According to DFT-HSE06, Rh incorporated on the Si sublattice (RhSi) in 4H-SiC (4H polytype, charge -1, spin 1, on the hexagonal site of Si, about Cs symmetry, nucleus: Si with 4 C at 1.85 to 1.89 Å, 3.08 Å from the atom with the most spin, mean of 2 alike) (remark: the ground state is unsure) has an integrated spin magnetization in the atom's Voronoi volume of 0.029 electrons, a s-projected spin magnetization within the atom's PAW sphere of 0.002 electrons, a spin-up minus spin-down p occupation in the atom's PAW sphere of 0.002 electrons and a d contribution to the site's PAW-sphere spin magnetisation of 0.007 electrons.